compound & symmetry & case & method & result & observed \\
\hline
AgScS2 & R-3m & - & GGA-PBEsol & mean atomic volume 18.5 Å³/atom & - \\
PtCu3 & Pm-3m & +1.5% biaxial strain in the (111) plane, other dimensions held & GGA-PBEsol & lowest q = 0 optical phonon frequency ν_opt (minus sign if imaginary) 132.4 1/cm & - \\
orthorhombic Mo2NbW & Cmmm, no. 65 & - & PET-OMat-S (machine-learned potential) & mean atomic volume 16.4 Å³/atom & - \\
α-quartz SiO2 & P3121 & - & PET-OMat-S (machine-learned potential) & κl,avg (300 K) 5.593 W/m-K; lattice contribution to the thermal conductivity normal to the c axis at 300 K 4.433 W/m-K; κL,c(300 K) 7.912 W/m-K; mean κ_lat of the monoisotopic crystal at T = 300 K 5.605 W/m-K & thermal conductivity 7.8 W/(m K) (quartz, polycrystalline average), thermal conductivity 6.21 W/(m K) (quartz, single crystal, in the basal plane, 300 K, recommended values, high purity), thermal conductivity 12 W/(m K) (quartz, along c, 323 K) \\